First-principles data

rev-vdW-DF2 gives the Co(CO)3(NO)* → Co(CO)2(NO)* + CO* step on Si-terminated CoSi2(111) already holding 5.4 CH3* per nm² (simulation cell of 1.12 nm² in the surface plane) (remark: the surface itself rearranges) a Co–C distance in the transition state, breaking bond of 1.96 angstrom, a rigid-slab imaginary frequency at the first-order saddle point, given as a positive number of 69 cm^-1, a net Bader charge of the adsorbate at the transition state of -1.69 e and a ZPVE correction to the forward barrier height of 0.00 eV.